First-principles data

| Formula | Space group | Theory | Result |
|---|---|---|---|
| orthorhombic AlCd2F8Na | Cmmm, #65 | r²SCAN with spin–orbit coupling | magnitude of the valence-band spin splitting 0.00 meV; valence-band spin-splitting coefficient α 0.00 eV Å; spin splitting ΔCB 0.00 meV; linear spin-splitting coefficient of the conduction band 0.00 eV Å |
| trigonal BaGaOP | P3m1, #156 | r²SCAN with spin–orbit coupling | magnitude of the valence-band spin splitting 0.00 meV; spin splitting ΔCB 0.00 meV |
| monoclinic H6I2MgN2 | C2/m, #12 | r²SCAN with spin–orbit coupling | magnitude of the valence-band spin splitting 0.00 meV; valence-band spin-splitting coefficient α 0.00 eV Å; spin splitting ΔCB 0.00 meV; linear spin-splitting coefficient of the conduction band 0.00 eV Å |
| orthorhombic BaP4Te2 | Pnma, #62 | r²SCAN with spin–orbit coupling | magnitude of the valence-band spin splitting 0.00 meV; valence-band spin-splitting coefficient α 0.00 eV Å; spin splitting ΔCB 0.00 meV; linear spin-splitting coefficient of the conduction band 0.00 eV Å |
| rhombohedral CeOsP2 | R-3m, #166 | r²SCAN with spin–orbit coupling | magnitude of the valence-band spin splitting 0.00 meV; valence-band spin-splitting coefficient α 0.00 eV Å; spin splitting ΔCB 0.00 meV; linear spin-splitting coefficient of the conduction band 0.00 eV Å |
| monoclinic BrRe3S4 | P21/c, #14 | r²SCAN with spin–orbit coupling | magnitude of the valence-band spin splitting 0.00 meV; valence-band spin-splitting coefficient α 0.00 eV Å; spin splitting ΔCB 0.00 meV; linear spin-splitting coefficient of the conduction band 0.00 eV Å |
| triclinic C14H12F2N6O2S | P-1, #2 | r²SCAN with spin–orbit coupling | magnitude of the valence-band spin splitting 0.00 meV; valence-band spin-splitting coefficient α 0.00 eV Å; spin splitting ΔCB 0.00 meV; linear spin-splitting coefficient of the conduction band 0.00 eV Å |
| monoclinic Bi3NbO9Zr | P21, #4 | r²SCAN with spin–orbit coupling | magnitude of the valence-band spin splitting 2 meV; spin splitting ΔCB 170 meV; linear spin-splitting coefficient of the conduction band 0.89 eV Å |
| monoclinic CeCl5K | C2/c, #15 | r²SCAN with spin–orbit coupling | magnitude of the valence-band spin splitting 0.00 meV; valence-band spin-splitting coefficient α 0.00 eV Å; spin splitting ΔCB 0.00 meV; linear spin-splitting coefficient of the conduction band 0.00 eV Å |
| triclinic C11H12OS2 | P-1, #2 | r²SCAN with spin–orbit coupling | magnitude of the valence-band spin splitting 0.00 meV; valence-band spin-splitting coefficient α 0.00 eV Å; spin splitting ΔCB 0.00 meV; linear spin-splitting coefficient of the conduction band 0.00 eV Å |
| triclinic C6H16F2N4O2 | P1, #1 | r²SCAN with spin–orbit coupling | magnitude of the valence-band spin splitting 1 meV; spin splitting ΔCB 0.00 meV |
| rhombohedral BrCdCl | R3m, #160 | r²SCAN with spin–orbit coupling | magnitude of the valence-band spin splitting 0.00 meV; spin splitting ΔCB 0.00 meV; linear spin-splitting coefficient of the conduction band 0.14 eV Å |
| SrGa2Cl8 | P2/c | r²SCAN with spin–orbit coupling | magnitude of the valence-band spin splitting 0.00 meV; valence-band spin-splitting coefficient α 0.00 eV Å; spin splitting ΔCB 0.00 meV; linear spin-splitting coefficient of the conduction band 0.00 eV Å |
| monoclinic Se4TeTl2 | C2/m, #12 | r²SCAN with spin–orbit coupling | magnitude of the valence-band spin splitting 0.00 meV; valence-band spin-splitting coefficient α 0.00 eV Å; spin splitting ΔCB 0.00 meV; linear spin-splitting coefficient of the conduction band 0.00 eV Å |
| monoclinic C26H20N2 | C2, #5 | r²SCAN with spin–orbit coupling | magnitude of the valence-band spin splitting 0.00 meV; spin splitting ΔCB 0.00 meV |
| monoclinic Ba5S17Sb8 | C2/c, #15 | r²SCAN with spin–orbit coupling | magnitude of the valence-band spin splitting 0.00 meV; valence-band spin-splitting coefficient α 0.00 eV Å; spin splitting ΔCB 0.00 meV; linear spin-splitting coefficient of the conduction band 0.00 eV Å |
| hexagonal AlAsHNa | P63mc, #186 | r²SCAN with spin–orbit coupling | magnitude of the valence-band spin splitting 0.00 meV; spin splitting ΔCB 0.00 meV; linear spin-splitting coefficient of the conduction band 0.08 eV Å |
| rhombohedral AgCl3Ge | R3c, #161 | r²SCAN with spin–orbit coupling | magnitude of the valence-band spin splitting 0.00 meV; spin splitting ΔCB 17 meV |
| SrTiO3 | P4mm | r²SCAN with spin–orbit coupling | magnitude of the valence-band spin splitting 0.00 meV; spin splitting ΔCB 0.00 meV |
| triclinic C23H13Cl2NO | P-1, #2 | r²SCAN with spin–orbit coupling | magnitude of the valence-band spin splitting 0.00 meV; valence-band spin-splitting coefficient α 0.00 eV Å; spin splitting ΔCB 0.00 meV; linear spin-splitting coefficient of the conduction band 0.00 eV Å |
| rhombohedral Al4C3 | - | r²SCAN with spin–orbit coupling | magnitude of the valence-band spin splitting 0.00 meV; valence-band spin-splitting coefficient α 0.00 eV Å; spin splitting ΔCB 0.00 meV; linear spin-splitting coefficient of the conduction band 0.00 eV Å |
| monoclinic ordered K1.5Na0.5ZnGe | Pm, #6 | r²SCAN with spin–orbit coupling | magnitude of the valence-band spin splitting 0.00 meV; spin splitting ΔCB 7 meV |
| tetragonal Al2S8Zn5 | I-4m2, #119 | r²SCAN with spin–orbit coupling | magnitude of the valence-band spin splitting 0.00 meV; spin splitting ΔCB 0.00 meV |
| monoclinic Rb3S3Si | C2/m, #12 | r²SCAN with spin–orbit coupling | magnitude of the valence-band spin splitting 0.00 meV; valence-band spin-splitting coefficient α 0.00 eV Å; spin splitting ΔCB 0.00 meV; linear spin-splitting coefficient of the conduction band 0.00 eV Å |